Calculated properties

Calculations on the recoil ejection of HfF from the surface of rearranged form of amorphous HfO2 with F, then modified (added HF: 1.7 per nm²) (kick along the outward normal to the group HfF as a whole, which has 4 Hf-F and 1 Hf-O bonds to the surface and whose Hf lies 1.84 Å below the highest atom, 1.19 nm² cell at 0 K, one trajectory after a recoil of 12.23 eV, the departing fragment being the kicked atoms with any ligands that hung on them, less any that have broken away) with r²SCAN molecular dynamics (remark: may be off, as the trajectory didn't conserve energy well; a learned potential made the glass) yield a F_max, restoring force on the departing fragment of 8.60 eV/Å and a height gained by the departing fragment at the maximum pull-back force of 1.01 Å.